Compound; Space group; System; Functional; Remark; Result
Ba2Zr2N5; P4/mmm; -; SG4; -; bulk modulus 110 GPa
NbV3Se6Te2; P3m1; -; optPBE-vdW; -; net moment 0.23 μB/atom
Co2Ir6Ni; Fmmm; on the lattice of Co2Pt6Ni; r²SCAN; -; net moment 0.53 μB/atom
Ge3Si3N8; C2; at the lattice parameters of Sn3Si3N8; TASK; doubtful; hole mass (harmonic mean over directions) 1.467 m_e